DFT results

Task: estimate the PBEsol result for In$_6$P$_5$As [C222].
Answer: frequency of the lowest Γ-point optical mode (negative values denote imaginary frequencies) 56.26 1/cm, lattice thermal conductivity (κ$_{xx}$ + κ$_{yy}$ + κ$_{zz}$)/3 at 300 K 36.22 W/(m·K) and Tr(κ$_L$)/3 at 300 K with zero isotopic mass variance 36.40 W/(m·K)

Task: estimate the PBEsol result for La$_2$LiCuZn$_4$ [Amm2].
Answer: frequency of the lowest Γ-point optical mode (negative values denote imaginary frequencies) 60.65 1/cm

Task: estimate the PBEsol result for Ga$_3$NAs$_2$ [P3m1] (-1.2% biaxial strain in the (10-10) plane).
Answer: frequency of the lowest Γ-point optical mode (negative values denote imaginary frequencies) 50.52 1/cm

Q: What does PBEsol give for CdZnTe2 [R3m] (+4.5% shear strain between [1-100] and [0001])?
A: The frequency of the lowest Γ-point optical mode (negative values denote imaginary frequencies) is 32.10 1/cm.

Task: estimate the PBEsol result for MgTlAlSeTe$_3$ [P1].
Answer: frequency of the lowest Γ-point optical mode (negative values denote imaginary frequencies) 46.24 1/cm

Q: What does HSE06 give for Ca$_2$SnSb$_2$ [Immm]?
A: The frequency of the lowest Γ-point optical mode (negative values denote imaginary frequencies) is 60.80 1/cm.

Task: estimate the r²SCAN+D3(BJ) result for CaGa$_2$SiN$_4$ [I$\bar{4}$2m] (at 6 GPa).
Answer: frequency of the lowest Γ-point optical mode (negative values denote imaginary frequencies) 204.3 1/cm, one-third of the trace of the high-frequency dielectric tensor 5.344, polarization-averaged long-wavelength refractive index 2.312 and optical birefringence (extraordinary minus ordinary) -0.073

Q: What does PBEsol give for Ir$_5$Ni [P4/mmm] (+2% biaxial strain in the (110) plane, other dimensions held)?
A: The frequency of the lowest Γ-point optical mode (negative values denote imaginary frequencies) is 70.00 1/cm.